Calculated properties

Task: estimate the r2SCAN result for BaLa₃Au₄ (Pm, #6).
Answer: elastic constant (C46) 1.6 GPa

Task: estimate the r2SCAN+rVV10 result for La4YSe5 (I4/m).
Answer: width of hyperbolic range 0.00 eV and mean interband ε2 from 800 to 2500 nm 5.3